the reaction of adsorbed MoF5 with adsorbed AlH2 to form adsorbed MoF4 and AlH2F on Mo(110) was studied in RPBE//rev-vdW-DF2, where its reaction barrier referenced to the separately adsorbed reactants equals 0.74 eV.
the reaction ZrCl2* + H* → ZrCl* + HCl* on Si-terminated ZrSi2(021) (axes c < a < b) was studied in RPBE//rev-vdW-DF2 (remark: the top lies below the separated reactants or products), where its reaction barrier referenced to the separately adsorbed reactants equals 1.78 eV.
Within optB88-vdW//rev-vdW-DF2, the step from cyclo[C(CC)CHCHCCHCH]* and O* (initial state) to cyclo[C(CC)CCHCCHCH]* and OH* (final state) on the Ru(10-11) facet (remark: the same calculation in rev-vdW-DF2 missed its lab check) is found to have a reaction barrier referenced to the separately adsorbed reactants of 1.89 eV.
the reaction H2O* + O* → 2 OH* on Al-terminated γ-TiAl(110) was studied in optB88-vdW//rev-vdW-DF2 (remark: the same calculation in rev-vdW-DF2 missed its lab check; the top lies below the separated reactants or products), where its reaction barrier referenced to the separately adsorbed reactants equals -0.07 eV.